DFT-PBEsol run on Ag4GaAl7 (space group R3m), on the lattice of Cu4GaAl7 finished: near-Fermi-level density of states (DOS, window half-width ≈ 0.4 eV) = 0.261 states/eV per atom
DFT-PBEsol run on Ge3Si2C (space group Cm), +4.5% shear strain between [001] and [010] (remark: doubtful: the cells may differ in a second way, such as a distortion that only some of them made, so their differences needn't come from the stated change) finished: near-Fermi-level density of states (DOS, window half-width ≈ 0.4 eV) = 0.103 states/eV per atom, ΔE vs. the undeformed cell = 4.913 meV per atom
DFT (LDA) run on cubic ReO3 (space group Pm-3m), started as R-3c (remark: doubtful) finished: near-Fermi-level density of states (DOS, window half-width ≈ 0.4 eV) = 0.215 states/eV per atom
rVV10 run on Hf3Si4C3Ge4 (space group R3m) finished: near-Fermi-level density of states (DOS, window half-width ≈ 0.4 eV) = 0.433 states/eV per atom
DFT-PBEsol run on W2GeSiO8 (space group P3m1) finished: near-Fermi-level density of states (DOS, window half-width ≈ 0.4 eV) = 0.258 states/eV per atom
DFT (LDA) run on CoNiSi4 (space group R-3m), (0001) biaxial strain, ε = -1.6% finished: near-Fermi-level density of states (DOS, window half-width ≈ 0.4 eV) = 0.193 states/eV per atom
DFT (LDA) run on W3SnSe3Te5 (space group Pm) finished: near-Fermi-level density of states (DOS, window half-width ≈ 0.4 eV) = 0.419 states/eV per atom
DFT (LDA) run on FeNiO2 (space group Fd-3m) (remark: not the ground state) finished: near-Fermi-level density of states (DOS, window half-width ≈ 0.4 eV) = 1.092 states/eV per atom, spin polarization around the Fermi energy = -68.24 %, maximum atom-resolved spin moment = 3.682 Bohr magnetons
DFT-PBE run on ordered Ti0.75Zr0.25Si2 (space group Cm) finished: near-Fermi-level density of states (DOS, window half-width ≈ 0.4 eV) = 0.288 states/eV per atom
DFT (LDA) run on Mn3SnAs (space group R-3m) (remark: not the ground state) finished: near-Fermi-level density of states (DOS, window half-width ≈ 0.4 eV) = 0.934 states/eV per atom, maximum atom-resolved spin moment = 2.559 Bohr magnetons
DFT-PBEsol run on Ru2Si (space group Pnma), (100) biaxial strain, ε = -1% finished: near-Fermi-level density of states (DOS, window half-width ≈ 0.4 eV) = 0.770 states/eV per atom, ΔE vs. the undeformed cell = 4.145 meV per atom, average of the two in-plane principal stresses (tension taken as positive) = -5.164 GPa
DFT-PBE run on CrNbS2O10 (space group P4) (remark: doubtful) finished: near-Fermi-level density of states (DOS, window half-width ≈ 0.4 eV) = 0.266 states/eV per atom, spin polarization around the Fermi energy = 47.11 %
DFT-r2SCAN run on WTa3STe7 (space group Pm) finished: near-Fermi-level density of states (DOS, window half-width ≈ 0.4 eV) = 0.504 states/eV per atom
WC run on Co4GaGe3 (space group Pmc2_1), at 6 GPa finished: near-Fermi-level density of states (DOS, window half-width ≈ 0.4 eV) = 0.791 states/eV per atom
DFT-PBEsol run on Cr2MoO9 (space group Cmmm), lattice fixed to that of W2MoO9 finished: near-Fermi-level density of states (DOS, window half-width ≈ 0.4 eV) = 0.403 states/eV per atom, spin polarization around the Fermi energy = -21.13 %, maximum atom-resolved spin moment = 0.172 Bohr magnetons
DFT-r2SCAN run on Sr3FeN3 (space group P6_3/m) (remark: not the ground state) finished: near-Fermi-level density of states (DOS, window half-width ≈ 0.4 eV) = 0.235 states/eV per atom, spin polarization around the Fermi energy = 29.77 %, maximum atom-resolved spin moment = 1.753 Bohr magnetons
GFN1-xTB (tight binding) run on NbW3S7Se (space group P3m1) finished: near-Fermi-level density of states (DOS, window half-width ≈ 0.4 eV) = 0.265 states/eV per atom, polycrystalline shear modulus in the Voigt-Reuss-Hill approximation = 29.08 GPa, Young's modulus (Voigt–Reuss–Hill average) = 74.99 GPa, elastic modulus C11 = 178.1 GPa, elastic modulus C12 = 37.51 GPa, elastic modulus C13 = 14.17 GPa
revTPSS run on Mg10TlIn (space group C2) finished: near-Fermi-level density of states (DOS, window half-width ≈ 0.4 eV) = 0.393 states/eV per atom
DFT-r2SCAN run on V4AlTe8 (space group F-43m) (remark: doubtful) finished: near-Fermi-level density of states (DOS, window half-width ≈ 0.4 eV) = 0.357 states/eV per atom, spin polarization around the Fermi energy = 85.80 %
DFT-r2SCAN run on SrMg2 (space group Cmcm) finished: near-Fermi-level density of states (DOS, window half-width ≈ 0.4 eV) = 0.623 states/eV per atom
PBE+D3(BJ) run on NbW3Se8 (space group Imm2), (010) biaxial strain, ε = -2% (remark: doubtful) finished: near-Fermi-level density of states (DOS, window half-width ≈ 0.4 eV) = 0.285 states/eV per atom
DFT-PBEsol run on Cd4CuGaO6 (space group P2/m), at 4.5 GPa finished: near-Fermi-level density of states (DOS, window half-width ≈ 0.4 eV) = 0.175 states/eV per atom
LAK run on Ti6CN5 (space group C2/m), +2.25% biaxial strain in the (100) plane finished: near-Fermi-level density of states (DOS, window half-width ≈ 0.4 eV) = 0.359 states/eV per atom
DFT-PBEsol run on Hf5ZrN6 (space group P-6m2), at 4 GPa finished: near-Fermi-level density of states (DOS, window half-width ≈ 0.4 eV) = 0.241 states/eV per atom